First-principles data

We ran r2SCAN+rVV10 on B5AsP4 [I-4m2] and found that its V/N is 12.0 Å3/atom. When FeRb₂O₄ [Pnma] is calculated with r2SCAN+U, the ρ_calc is 3.78 g/cm³ and the energy relative to the most stable decomposition products is 60 meV atom⁻¹. When Al8C3N4 [R-3m] is calculated with DFT-r2SCAN, the G is 115 GPa and the Young's modulus is 285 GPa. We ran DFT-HSE06 on Ca₃V₁₂O₃₂B [P1] and found that its ρ_calc is 3.17 g/cm³. When the (0001) surface plane of KCdZn₂B₂O₆F [P3̄1c] is calculated with DFT-r2SCAN, the specific surface energy is 0.40 J/m2. When Al₅As₃SeS₂ [Pmc2₁] is calculated with r2SCAN+rVV10, the magnetic moment is 0.00 μB/atom. When the (100) surface plane of HfSiO₄ [I4₁/amd] (slab: large) is calculated with the study of adsorption in HSE06 (starting from r2SCAN's structures), the ΔE_ads(OH) at the HSE06 level is 2.21 eV. We ran DFT-r2SCAN on the (201) surface plane of Ir₅Si₄ [P4/m] and found that its specific surface energy is 1.08 J/m2. We ran DFT-r2SCAN on TaNb₂C₂HS [P3̄m1] and found that its ρ_calc is 8.20 g/cm³, its energy relative to the most stable decomposition products is 56 meV atom⁻¹, its cohesive energy is 6.63 eV atom⁻¹ and its N(EF) is 0.41 per eV per atom. When Al₂Zn₃Cd₂Hg₂Ni₆ [Cmmm] is calculated with DFT-r2SCAN, the magnetic moment is 0.00 μB/atom. We ran r2SCAN+rVV10 on AgBi2O2(PO4) [P21] and found that its V/N is 14.2 Å3/atom. When GaTlO₂ [P2₁/m] is calculated with DFT-r2SCAN, the E_form is -1.52 eV atom⁻¹. When NiSi2 [Fm-3m] is calculated with DFT-r2SCAN, the magnetic moment is 0.00 μB/atom. When AlSi₃N [Cc] is calculated with DFT-r2SCAN, the ρ_calc is 2.60 g/cm³, the energy relative to the most stable decomposition products is 540 meV atom⁻¹ and the cohesive energy is 4.59 eV atom⁻¹. When TcIn₁₄MgO₂₄ [P1̄] is calculated with DFT-HSE06, the calculated bandgap is 2.26 eV. When the (011̄2) surface plane of Mo₃Te₃I [R3̄] is calculated with DFT-r2SCAN, the electron work function is 4.83 eV. When the (100) surface plane of Sn₂RaO₅ [C2/c] is calculated with HSE06, as a correction to r2SCAN, the IP (HSE06, most stable facet) is 4.20 eV and the electron affinity (EA) from the HSE06 hybrid functional is 1.26 eV. We ran DFT-r2SCAN on V2Ni3Si [P63/mmc] and found that its ρ_calc is 7.26 g/cm³, its cohesive energy is 5.09 eV atom⁻¹ and its N(EF) is 0.459 per eV per atom. When KH₂N₃O₉ [P1] is calculated with r2SCAN+D3, the magnetic moment is 0.00 μB/atom. We ran r2SCAN+rVV10 on Li₂CO₃·H₂O [P2₁/c] and found that its K0 is 46 GPa. We ran DFT-r2SCAN on HfAs₂ [Pnma] and found that its K0 is 121 GPa. We ran r2SCAN+rVV10 on a neutral tellurium vacancy (V_{Te}) in Ba₉Sb₂Te₆ [P3̄1m] (Te-rich growth conditions) and found that its defect formation enthalpy ΔHf is 4.15 eV. We ran the study of doping limits (r2SCAN+rVV10, against HSE06's band edges) on CS₁₄ [R3̄m] and found that its n-type Fermi-level pinning position below the conduction band edge is 0.90 eV and its p-type doping limit relative to the valence band maximum is -0.08 eV. We ran r2SCAN+U+rVV10 on the (100) surface plane of TiVO₅H [Pnma] (remark: perhaps lowered by a distortion) and found that its specific surface energy is 0.75 J/m2.